Formula & System & Theory & Shortest Si-Ni distance [Å] & Shortest Si-Al distance [Å] & Expansion normal to the boundary, relative to the clean one [Å] \\
\hline
Si_Al substitution at the Σ3 (112)[1-10] STGB in CsCl-type NiAl & with 1.24 solute atoms per square nanometre & r²SCAN & 2.33 & 2.60 & -0.02 \\